[transition-state theory on optB88-vdW//r²SCAN+rVV10] amorphous SiO2 film surface with an areal OH density of 4.1/nm², reaction RuCpEt(CO)2 → Ru(C5H5)Et(CO)* + CO (RuCpEt(CO)2 = dicarbonyl(cyclopentadienyl)(ethyl)ruthenium), in-plane cell area 1.45 nm², pressure of the gas 10 Pa (remark: r2SCAN+rVV10 missed its lab check on sticking probabilities; one patch of a glass that a learned potential made; the slab has a lower form; with estimated vibrations): common logarithm of the forward reaction rate coefficient (per second, from the adsorbed state) at 250 °C = -7.4